Calculated properties

r²SCAN+rVV10 gives perovskite-phase SrTiO$_3$ with Ga occupying 1 of the Ti sites and F occupying 1 of the O sites in 8 formula units (lowest-energy configuration found, zero stress, space group Pm, pseudocubic axes with a ≤ b ≤ c) (remark: not checked against measurements; its symmetry isn't settled) a lattice constant a of 3.880 Å, a lattice constant b of 3.896 Å, a lattice constant c of 3.918 Å, a volume per formula unit of 59.22 Å³ and a mean bond angle at the anions that join octahedra of 172.5 degrees. PBEsol on HSE06 geometries predicts that the vacancy–F complex ($\mathrm{V_{Zn}}$–$\mathrm{F_{O}}$) in ZnO (zinc oxide) (charge +1, spin 1, about Cs symmetry, nucleus: O with 3 Zn at 1.90 Å, 3.43 Å from the atom with the most spin) has an isotropic ¹⁷O hyperfine coupling a of -4.03 MHz, an axial ¹⁷O hyperfine coupling b (A∥ = a + 2b) of -6.77 MHz, a quadrupole coupling eQVzz/h of ¹⁷O of 2.47 MHz and a net spin on the atom (in its Voronoi cell) of 0.116 electrons. binary-encounter-Bethe (BEB) theory on Hartree-Fock orbitals with an ωB97M-V threshold predicts that gaseous NbMe5 (name: pentamethylniobium) (remark: not checked against measurements; Hartree-Fock's electronic state may differ from DFT's) has a total electron-impact ionization cross section at 70 eV of 20.6 Å², a total electron-impact ionization cross section at 100 eV of 19.9 Å², a total electron-impact ionization cross section at 200 eV of 15.6 Å², a total electron-impact ionization cross section at 500 eV of 9.02 Å² and a total electron-impact ionization cross section at 1000 eV of 5.44 Å². r²SCAN+rVV10 gives tetragonal (P42/nmc) HfO2 with Gd on 6.25% of the cation sites and compensating vacancies on 1.56% of the O sites (clamped to the polar phase's (111) plane at -1% biaxial strain, in its own lowest orientation, one quasi-random Hf30Gd2O63 cell) (remark: the tetragonal cell is distorted, and is tetragonal only on average) a density of 10.379 g/cm³ and an effective polar phonon frequency of 243 cm-1. harmonic transition-state theory on optB88-vdW//rev-vdW-DF2 predicts that the splitting of adsorbed O$_2$ into 2 adsorbed oxygen atoms on the rhodium (111) surface carrying 6.0 CO species per square nanometer (periodic surface cell of 1.01 square nanometres) (remark: the same calculation in rev-vdW-DF2 missed its lab check on clean surfaces' barriers) has a log10 of the forward rate constant in s⁻¹ (200 °C) of 11.9, a log10 of the forward rate constant in s⁻¹ (300 °C) of 12.1, a log10 of the forward rate constant in s⁻¹ (400 °C) of 12.3 and a log10 of the backward rate constant in s⁻¹ (300 °C, per site at unit coverages) of -7.4. optB88-vdW on rev-vdW-DF2 geometries gives an ordered monolayer of the thiol C2H6S (R-SH → RS* + ½ H2, R = ethyl) on unmodified copper (111) (grafting density 5.21 molecules/nm², 2 per simulation cell) (remark: not checked against measurements; noisy by about 0.05 eV) a work function of the uncoated surface of 5.08 eV. RPBE//r²SCAN+rVV10 predicts that the reaction H* + H* → H2(g) (recombinative desorption) at neighbouring atoms of two dimers in one row (Si-H and Si-H) on otherwise clean Si(001)-2×1 with one Sn atom substituted at the nearest equivalent top-layer site that is not bonded to the site (2.36 nm² simulation cell) (remark: not checked against measurements; a bare dimer is flat rather than buckled in some state; includes a rearrangement after desorption) has a desorption energy of the gaseous product of -0.60 eV. r²SCAN on r²SCAN+rVV10 geometries predicts that an In atom (bonded to 2 Si of the surface) of reacted InCl3 (split into In (on Si) and 3 × Cl (on Si)) on bare Si(100) in the p(2×2) buckled-dimer reconstruction (surface concentration Γ = 0.85 nm⁻²) (remark: other products may be lower; less sure, as electrons probably drifted into a level that the hole pulls down) has a Bader charge of In (with the core hole, counting its charge) of 0.73 e and an adsorbate's gain of Bader electrons with the core hole (which overstates the charge transfer) of 0.69. ωB97M-V/SMD//B3LYP-D4 predicts that the second intermediate in the aqueous cleavage of the Si-O bond of Si(OSiH3)F2-OSiH3 (a cluster model of SiO2) by HF with HCl (3 further explicit waters, etchant at 1 mol/L, its parts already together, associative path; at this point: adduct) has a Si-O Wiberg bond order (bond to the leaving group) of 0.41, an intrinsic atomic orbital charge on the central Si of 2.03 e and an intrinsic atomic orbital charge on the leaving O of -0.83 e. LAK on r²SCAN geometries gives an O atom (bonded to 1 In and 3 Zn; to 1 In and 2 Zn without the defect; 3.92 Å from the defect) at interstitial H (charge -1; as a hydroxyl; nearest metals In at 2.5 Å, In at 2.6 Å, Zn at 2.6 Å, Zn at 2.7 Å and In at 2.9 Å) in amorphous In-Ga-Zn oxide (In:Ga:Zn = 5:1:6) (remark: such values missed their lab check; a learned potential made the glass; it may ionize in a larger cell; metals trap two of the electrons, and in HSE06 such forms are almost never as stable as charge +1; includes a lasting rearrangement of the glass) a quadrupole coupling C_Q of ¹⁷O of -2.56 MHz. LAK on r²SCAN geometries predicts that an O atom (bonded to 1 Ga and 2 Zn at 1.83 to 1.93 Å) in underdense amorphous InGaZnO$_4$ of density 4.75 g/cm³ (defect-free quenched configuration #5) (remark: such values missed their lab check; a learned potential made the glass) has a quadrupole coupling C_Q of ¹⁷O of 4.38 MHz. r²SCAN-D4/SMD//B3LYP-D4 with no outer waters gives the aqueous conversion of [MoO3(C3H2O4)(H2O)]²⁻ (distorted octahedral, singlet, ligand bound by 2 carboxyl O) to [MoO3(C3H2O4)]²⁻ (trigonal bipyramidal, singlet, ligand bound by 2 carboxyl O) (balanced by liquid water; ligand, in any protonation state: malonate) (remark: not checked against measurements) a standard Gibbs energy change at 25 °C of -3.9 kJ/mol. rev-vdW-DF2//r²SCAN+rVV10 predicts that the reaction MoO2Cl2 → MoOCl2* + O* on bare CoSi2(111), ending in a Si-Co-Si trilayer (1.10 nm² cell) (remark: not checked against measurements; other bonds change too) has a reaction energy (from the separated reactants to the adsorbed products) of -2.23 eV. r²SCAN predicts that B-for-Si substitution at the CSL interface of tetragonal MoSi$_2$(110) and WC-type TaN(0001) (Ta-terminated) (one solute per 0.71 nm² of interface, lattice-matched at 4:9 surface cells with a 0.1° twist, mismatch strain of 2.8% and 2.5% taken up by TaN) (remark: this method missed its lab check; an idealized interface, with no sites tried inside the TaN; the host has moments that may be an artifact; the conductor would break within itself first) has a Rice-Wang change in the work of separation per solute atom (negative if embrittling) (solute on the MoSi2 fracture surface) of 0.78 eV and a change in the work of separation per area (solute on the MoSi2 fracture surface) of 0.18 J/m². harmonic transition-state theory on optB88-vdW//rev-vdW-DF2 gives the reaction CH2NH2* → CH2NH* + H* on Al/Ir-terminated IrAl(110) (remark: the same calculation in rev-vdW-DF2 missed its lab check on barriers) a log10 of the forward rate constant in s⁻¹ (200 °C) of 4.4, a log10 of the forward rate constant in s⁻¹ (300 °C) of 5.9, a log10 of the forward rate constant in s⁻¹ (400 °C) of 7.0 and a log10 of the backward rate constant in s⁻¹ (300 °C, per site at unit coverages) of 3.2. r²SCAN + spin-orbit coupling + Boltzmann transport with a constant relaxation time predicts that naldrettite (Pd$_2$Sb) (r²SCAN meta-GGA geometry, axes labelled b, c, a from longest to shortest) (remark: the same calculation in r2SCAN missed its lab check on Hall coefficients for a constant mean free path; a component's sign depends on the scattering that is assumed) has an ordinary weak-field Hall coefficient at 295 K (negative if electron-like) (field along a) of -13.6 ×10⁻¹⁰ m³/C, an ordinary weak-field Hall coefficient at 295 K (negative if electron-like) (field along b) of 1.83 ×10⁻¹⁰ m³/C, an ordinary weak-field Hall coefficient at 295 K (negative if electron-like) (field along c) of -4.89 ×10⁻¹⁰ m³/C and an ordinary weak-field Hall coefficient at 295 K (negative if electron-like) (averaged over directions) of -5.54 ×10⁻¹⁰ m³/C. HSE gives an O vacancy near the interface of amorphous Al2O3 on amorphous InGaZnO4 (0.4 Å into the amorphous Al2O3 from interface 2, at a site bonded to 2 Al + 2 In) (remark: one site in one model; this method missed its lab check) an isotropic In-115 hyperfine coupling of the atom with the most spin (charge state +1) of 3695.8 MHz. B3LYP-D4/C-PCM gives the second transition state in the aqueous cleavage of the Al-O bond of [Al(OH)3-OSi(OH)3]⁻ (a cluster model of a silicate of Al) by HCl (3 further explicit waters, etchant at 1 mol/L, its parts already together, a path on which the metal first binds the new group; at this point: Al-O breaks) a Al-O distance (bond to the leaving group) of 2.594 Å and a magnitude of the imaginary frequency of 79 cm-1. rev-vdW-DF2 predicts that the band of the rock of CH3 bonded to N (the highest in wavenumber of 3 such; one mode per cell) at the reacting site after the step SiMe3(NMe2) → SiMe3* + NMe2* on bare monoclinic HfO2(-111) (1.3 nm² cell) (remark: such values missed their lab check in r2SCAN+rVV10; the product may have lower forms) has a harmonic wavenumber of 1168 cm-1. HSE06 on r²SCAN+rVV10 geometries predicts that Sc,Ta:HfO$_2$, orthorhombic Pbcn, 12.5% Sc + 12.5% Ta on cation sites (fully relaxed Hf$_{24}$Sc$_4$Ta$_4$O$_{64}$ supercell, one special quasi-random structure) (remark: not checked against measurements) has an energy relative to the polar Pca21 phase of -33.9 meV per formula unit. transition-state theory on r²SCAN+rVV10 predicts that the reaction Si-O + H2O → Si-OH + H-O of one molecule with one Si-O bond in ZrSiO$_4$ with an amorphous structure (for cleavage of an individual 1.64 Å Si–O bond chosen for a low-lying transition state, target Si bearing 4 O, departing O shared by 1 Si and 2 Zr at 100° and 137° to that bond) (remark: not checked against measurements; a learned potential made the glass; other bonds change too; may be several orders of magnitude too high; the search is unsure in glasses with a metal; the highest of 2 saddles; the attacked bond doesn't fully break; no tunnelling or back reaction) has a log10 of the rate per bond in s⁻¹ (in equilibrium with the gas at 1 bar, 25 °C) of -5.7. r²SCAN ΔSCF on HSE06 geometries gives a Zn atom (bonded to 1 H at 1.90 Å and 3 O at 1.91 to 1.99 Å; bonded to the added H; 1.1 Å into the amorphous InGaZnO4 from the interface) at an O vacancy with added H (charge +1; 0.4 Å into the amorphous SiO2 from the interface) in a stack of a-SiO$_2$ on a-InGaZnO$_4$ (remark: atoms' shifts narrowly missed their lab check; one small model of the interface) a core-level Zn 2p binding-energy shift (relative to the same atom without the defect) of 0.74 eV. HSE06 (relaxed in HSE06) + transition-state theory with r²SCAN prefactors gives an interstitial H$_2$ molecule in a-InZnO with In:Zn = 2:1 (void-adjacent site average) (remark: a learned potential made the glass; not checked against measurements; only 4 of 8 sites gave a value) a log10 of the lowest-barrier hop's rate per second (charge 0, H2 moves to another place, at 100 °C) of 0.3, a log10 of the lowest-barrier hop's rate per second (charge 0, H2 moves to another place, at 250 °C) of 3.7 and a log10 of the lowest-barrier hop's rate per second (charge 0, H2 moves to another place, at 400 °C) of 5.6. HSE gives a F interstitial in anatase titanium dioxide (space group I4$_1$/amd) (using elemental reference phases for the atomic chemical potentials) (remark: a lower state may be missing; the guest may have taken a host atom's site; not checked against measurements) a formation energy with Fermi level in mid gap of -0.62 eV, a most stable charge with Fermi level in mid gap of 1 e, a formation energy with Fermi level at valence band top (charge +3) of -3.97 eV, a formation energy with Fermi level at valence band top (charge +2) of -3.48 eV and a formation energy with Fermi level at valence band top (charge +1) of -2.46 eV. LDA gives RP-phase Ba$_2$ZrO$_4$ (+2% biaxially strained (001) film, P42/ncm structure, axes as in the high-symmetry RP parent cell, a ≤ b) (remark: the same calculation in PBEsol on the r2SCAN+rVV10 structure missed its lab check) an optical permittivity along a of 4.48, an optical permittivity along b of 4.48 and an optical permittivity along c of 4.63. ωB97X-D3(BJ) gives the gas-phase reaction Hf(MeCp)2(CH3)2 + SiH3NHSiH3 → Hf(N(SiH3)2)(MeCp)(CH3)2 + MeCpH (second reactant: a molecular model of an imide bridge; surface modeled: silicon nitride; MeCpH: 1-methylcyclopentadiene) a H-N distance (reacting bond in the second reactant) of 1.01 Å and a H-N Mayer bond order (reacting bond in the second reactant) of 0.91. r²SCAN+rVV10 predicts that the band of the bend of OH bonded to Si (mixed with the Si-O stretch of OH bonded to Si; 3 modes per cell) at the reacting site after the step O-H* + HfCl4 → O-HfCl3* + HCl on SiO$_2$(101) (α-cristobalite, 4.9 single silanols/nm²) (slab model with a cell area of 1.6 nm²) (remark: such values missed their lab check in r2SCAN+rVV10; the product may have lower forms; less sure, as it couples to atoms that were held) has a harmonic wavenumber (intensity-weighted mean) of 877 cm-1 and a harmonic wavenumber with D in place of H of 724 cm-1. HSE06 (relaxed in HSE06) predicts that an O vacancy in amorphous In-Ga oxide (In:Ga = 1:1) (180-atom sample no. 2) (remark: a learned potential made the glass; not checked against measurements; corrected for the glass's own relaxation) has a long-range migration barrier from the deepest site (charge +2) of 1.18 eV. r²SCAN + T-matrix and Boltzmann transport gives a Fe-for-In substitution in InAs (indium arsenide) (charge-neutral, N↑ − N↓ = 5) (remark: this method missed its lab check; leaves out scattering by the defect's spin or reorientation; the host's gap nearly or wholly closes in this functional) a threshold defect concentration (lowering the lattice thermal conductivity at 300 K by 10%) of 3.4e+19 cm⁻³ and a threshold defect concentration (lowering the lattice thermal conductivity at 300 K by 50%) of 5.2e+20 cm⁻³. HSE06 on r²SCAN geometries gives an O atom (bonded to 2 In and 1 Ga; 2.65 Å from the defect) at interstitial H (charge -1; as H on metal; nearest metals Zn at 1.6 Å, In at 2.1 Å, Ga at 2.7 Å, Zn at 2.8 Å and In at 3.2 Å) in amorphous 2:1:1 indium-gallium-zinc oxide (remark: such values missed their lab check; a learned potential made the glass; usually not the lowest form at this charge) a quadrupole coupling C_Q of ¹⁷O of 4.15 MHz. HSE06 (partly with r²SCAN force constants) + T-matrix and Boltzmann transport predicts that a Hf-for-In substitution in InP (indium phosphide) (q = +1, n$_{def}$ = 1 × 10²⁰ cm⁻³, no scattering by free carriers) (remark: the same calculation in r2SCAN missed its lab check on dopants that give free carriers; the defect's scattering is probably a little low) has a lattice thermal conductivity at 300 K (free paths limited by boundaries to 20 nm) of 4.30 W/(m K), a lattice thermal conductivity at 300 K (free paths limited by boundaries to 100 nm) of 10.2 W/(m K) and a lattice thermal conductivity at 300 K (free paths limited by boundaries to 1000 nm) of 20.5 W/(m K). PBEsol on rescaled r²SCAN geometries gives a suspended 0.95 nm diameter [110]-oriented nanowire of WSi$_2$ (tungsten disilicide) (space group I4/mmm) (W$_8$Si$_{16}$ per period, 24 atoms in total) (remark: not checked against measurements; partly reconstructed from the ideal cut) an excess energy over the bulk crystal (0 K) of 0.953 eV/atom and an excess energy per nominal surface area (0 K) of 2.71 J/m².